| compound | symmetry | case | method | remark | result |
|---|---|---|---|---|---|
| 4H-silicon carbide | - | defect pair of a vanadium substitutional on Si and an As substitutional on Si | HSE06 hybrid DFT | - | binding energy (positive if they attract) (As_Si(+1) + V_Si(+1) → As_Si–V_Si(+2)) -0.47 eV; binding energy (positive if they attract) (As_Si(+1) + V_Si(0) → As_Si–V_Si(+1)) 0.03 eV; binding energy (positive if they attract) (As_Si(+1) + V_Si(-1) → As_Si–V_Si(0)) 0.46 eV |
| wurtzite zinc oxide | P6$_3$mc | (Sn$_\text{Zn}$ + Sn$_\text{Zn}$) complex | HSE06 hybrid DFT | - | binding energy (positive if they attract) (Fermi level at the conduction band's bottom) 0.14 eV; binding energy (positive if they attract) (between neutral defects) 0.14 eV |
| silicon-I | - | (Zn$_\text{Si}$ + Se$_\text{Si}$) complex | r2SCAN meta-GGA | - | binding energy (positive if they attract) (Se_Si(+2) + Zn_Si(-1) → Se_Si–Zn_Si(+1)) 1.89 eV; binding energy (positive if they attract) (Se_Si(+1) + Zn_Si(-1) → Se_Si–Zn_Si(0)) 2.18 eV |
| quartz (silica) | P3$_2$21 | (H$_\text{i}$ + H$_\text{i}$) complex | HSE06 hybrid DFT | - | binding energy (positive if they attract) (Fermi level at mid-gap) 1.24 eV; binding energy (positive if they attract) (between neutral defects) 4.60 eV |
| monoclinic zirconium dioxide | - | (Sr$_\text{Zr}$ + Nb$_\text{Zr}$) complex | r2SCAN meta-GGA | the host may rearrange around Nb_Zr–Sr_Zr(+1); the host may rearrange around Sr_Zr(0) | binding energy (positive if they attract) (Nb_Zr(+1) + Sr_Zr(0) → Nb_Zr–Sr_Zr(+1)) 0.17 eV |
| α-gallium nitride | - | (Li$_\text{i}$ + Mn$_\text{Ga}$) complex | HSE06 hybrid DFT | - | binding energy (positive if they attract) (Fermi level at the valence band's top) -0.70 eV; binding energy (positive if they attract) (Fermi level at mid-gap) 0.64 eV; binding energy (positive if they attract) (Fermi level at the conduction band's bottom) 0.64 eV; binding energy (positive if they attract) (between neutral defects) 2.24 eV |
| bixbyite indium(III) oxide | - | (Zr$_\text{In}$ + Hf$_\text{In}$) complex | HSE06 hybrid DFT | - | binding energy (positive if they attract) (Hf_In(+1) + Zr_In(+1) → Hf_In–Zr_In(+2)) -0.28 eV |
| beta-gallium(III) oxide | - | (Zn$_\text{Ga}$ + Mg$_\text{Ga}$) complex | PBE0 | the host may rearrange around Mg_Ga–Zn_Ga(+1) | binding energy (positive if they attract) (Mg_Ga(0) + Zn_Ga(+1) → Mg_Ga–Zn_Ga(+1)) 0.41 eV |